Calculated properties

| crystal | case | method | remark | C_Q (e²qQ/h) of ¹⁷O [MHz] | quadrupolar asymmetry parameter ηQ |
|---|---|---|---|---|---|
| a-InGaZnO₄ (low density, 5.53 g/cc) | O atom (bonded to 2 In and 1 Ga; to 2 In and 2 Ga without the defect; 3.15 Å from the defect) at interstitial H (charge +1; as a hydroxyl; nearest metals Zn at 2.5 Å, Ga at 2.5 Å, Zn at 2.5 Å, Ga at 2.7 Å and Zn at 3.0 Å) | r²SCAN | such values missed their lab check; a learned potential made the glass | 3.81 | 0.44 |